Simulation summary

According to HSE06+D3(BJ), Zr3PtSe8 (No. 164) (under 1.5 GPa pressure) has a theoretical band gap of 0.00 eV.

At the r²SCAN level, VTl2F4 (No. 139) (biaxial ε_∥ = +2.4%, (001) plane) shows a largest spin moment on one atom of 2.382 μB, an energy relative to the unstrained cell of 5.864 meV/atom and a mean in-plane stress, positive in tension of 2.302 GPa.

According to vdW-DF2, NiPt2Co (No. 123) (remark: doubtful: it includes the strain energy of another functional's geometry) has an energy of mixing from Ni3Co and Pt3Co in the Pm-3m structure of -51.41 meV/atom.

According to PBEsol, VSn3O8 (Immm) has a transverse speed of sound in a polycrystal of 3.803 km/s and an elastic Debye temperature of 559.2 K.

According to r²SCAN, Zn5SnSi (No. 123) has a formation energy of 0.21 eV per atom.

At the r2SCAN+SOC level, Pt2B (P63/mmc) (+0.75% biaxial strain in the (0001) plane) shows a theoretical band gap of 0.00 eV.

According to LDA (VWN), Nb2Te (P4/nmm) has a density of states within about 0.4 eV of the Fermi level of 0.672 states/eV per atom.

At the optB88-vdW level, Zn4CuGaAs (No. 123) (remark: doubtful: it includes the strain energy of another functional's geometry) shows a formation energy of 0.06 eV per atom.

At the PBEsol level, K3ZnF6 (No. 2) (under biaxial strain of +3% in the (001) plane, other dimensions fixed) (remark: without LO-TO splitting) shows a highest zone-center phonon frequency of 417 cm⁻¹.

According to HSE06, Al4NAs3 (No. 38) (biaxial ε_∥ = +2%, (010) plane) has a lowest optical phonon at the zone centre (negative if imaginary) of -129.6 cm⁻¹.

At the HSE06+D3 level, Nb2W2O11 (No. 166) shows a theoretical smallest direct gap of 3.759 eV.

At the HSE06 level, AlY4Ga3 (P4/mmm) shows a density of states within about 0.2 eV of the Fermi level of 0.369 states/eV per atom.

According to r²SCAN, MgTiZn (No. 129) (at the lattice parameters of MgHfZn) (remark: without LO-TO splitting) has a highest zone-center phonon frequency of 247 cm⁻¹.

At the PBEsol level, Na2YBiTe3Se (Pm) (+2% biaxial strain in the (010) plane) shows a lowest optical phonon at the zone centre (negative if imaginary) of 41.83 cm⁻¹, a mean electronic relative permittivity of 9.395 and a long-wavelength refractive index (mean over directions) of 3.065.

According to SevenNet-0 (machine-learned potential), HfZr3Pd2 (No. 99) (under 8 GPa pressure) has a lowest optical phonon at the zone centre (negative if imaginary) of 52.62 cm⁻¹.

At the PBEsol level, GaAl3P2As2 (No. 25) (under 4.5 GPa pressure) shows a volume of 20.5 Å³ per atom.